First-principles data

formula & symmetry & case & functional & remark & substitution energy [eV] \\
\hline
Mg$_2$SiO$_4$ & P-3m1, No. 164 & As incorporated on the Si sublattice, substituted fraction x = 1/6 & mBEEF & doubtful: it includes the strain energy of another functional's geometry & 6.57 \\
LaSbO4 & C2/c & Ba substituting for La, 1 in 8 & HSE & - & 5.17 \\
Cd3Zn2S5 & Cm & In substituting for Cd (site 2 of 3), 1 in 9 & r²SCAN & - & 1.09 \\
TaMnIr$_2$ & P4/mmm, No. 123 & Nb incorporated on the Ta sublattice, substituted fraction x = 1/8 & GGA-PBEsol & - & 0.23 \\